{"compound": "F on N's site with added H near the interface of SiO2 on the polar faces of GaN", "system": "3.2 Å into the GaN from its (0001) gallium-face interface with SiO2 (interface 1)", "method": "TASK", "remark": "one site in one model; a metastable level in HSE06; an unsure charge correction; its depth differs with its charge; the same calculation in HSE06 missed its lab check", "Et − Ev (+3/+2), GaN [eV]": 2.63}
{"compound": "N vacancy with added O near the interface of Si3N4 on the polar faces of GaN", "system": "1.4 Å from the N-face GaN (000-1) interface (interface 2) into the amorphous Si3N4", "method": "TASK", "remark": "one site in one model; the same calculation in HSE06 missed its lab check", "Et − Ev (+1/-1), GaN [eV]": 2.17}
{"compound": "N vacancy decorated with 2 H atoms in the interfacial region of Al2SiO5 on GaN(0001)", "system": "1.5 Å into the GaN from its (0001) gallium-face interface with Al2SiO5 (interface 1)", "method": "TASK", "remark": "one site in one model; a metastable level in HSE06; includes a wider rearrangement of the stack; its depth differs with its charge; the same calculation in HSE06 missed its lab check", "Et − Ev (+2/+1), GaN [eV]": 0.34}
{"compound": "near-interface O_i at the GaN(0001)/Al2O3 interface", "system": "3.2 Å into the GaN from interface 1, the Ga face, (0001), of GaN against Al2O3, bonded to 4 Ga at charge +2, bonded to 2 Ga + 1 N at charge 0", "method": "HISS", "remark": "one site in one model; includes a wider rearrangement of the stack; the defect moves or rebonds away from this site; the same calculation in HSE06 missed its lab check", "Et − Ev (+2/0), GaN [eV]": 1.56}
{"compound": "an N vacancy with added O near the interface of HfO2 on GaN(0001)", "system": "1.5 Å into the GaN from interface 1, the Ga face, (0001), of GaN against HfO2", "method": "HSE06", "remark": "one site in one model; one charge is only metastable; this method missed its lab check", "Et − Ev (+1/0), GaN [eV]": 3.33}